Computed values

## HfO2 in Pca21, interstitial O, charge +1, spin 1/2, about C1 symmetry, nucleus: O with 3 Hf at 2.06 to 2.15 Å, 2.55 Å from the atom with the most spin
r²SCAN on HSE06 geometries results
remark: this charge is never the stable one; the electron may be partly the host's own
¹⁷O quadrupole coupling constant: 2.37 MHz
site spin magnetisation (Voronoi-cell integration): 0.046 electrons

## c-In2O3, Co_In, charge 0, spin 2, on the In site with 6 O at a mean 2.18 Å, about S6 symmetry, nucleus: O with 4 In at 2.14 to 2.21 Å, 4.52 Å from the atom with the most spin, mean of 6 alike
r²SCAN on HSE06 geometries results
¹⁷O quadrupole coupling constant: 1.27 MHz
site spin magnetisation (Voronoi-cell integration): 0.007 electrons

## monoclinic ZrO2, Sn_Zr, charge +1, spin 1/2, about C1 symmetry, nucleus: O with 3 Zr at 2.04 to 2.18 Å, 2.87 Å from the atom with the most spin
r²SCAN on HSE06 geometries results
¹⁷O quadrupole coupling constant: -1.26 MHz
site spin magnetisation (Voronoi-cell integration): 0.055 electrons

## quartz (SiO2) in #154, (B_Si + F_O) complex, charge -1, spin 1/2, about C1 symmetry, nucleus: O with 2 Si at 1.60 to 1.65 Å, 1.65 Å from the atom with the most spin, the lower in isotropic coupling's size of 2 such
r²SCAN on HSE06 geometries results
remark: this charge is never the stable one
¹⁷O quadrupole coupling constant: -5.37 MHz
site spin magnetisation (Voronoi-cell integration): 0.038 electrons

## α-Al2O3 in R-3c, La on Al's site, charge +1, spin 1/2, about C1 symmetry, nucleus: O with 4 Al at 1.88 to 2.22 Å and 1 O at 2.08 Å, with the most spin
r²SCAN on HSE06 geometries results
¹⁷O quadrupole coupling constant: -6.59 MHz
site spin magnetisation (Voronoi-cell integration): 0.435 electrons

## ZnO, Sb_Zn, charge +2, spin 1/2, about C3v symmetry, nucleus: O with 1 Sb at 1.99 Å and 3 Zn at 2.08 to 2.10 Å, 1.99 Å from the atom with the most spin, mean of 3 alike
r²SCAN on HSE06 geometries results
remark: this charge is never the stable one
¹⁷O quadrupole coupling constant: -3.76 MHz
site spin magnetisation (Voronoi-cell integration): 0.138 electrons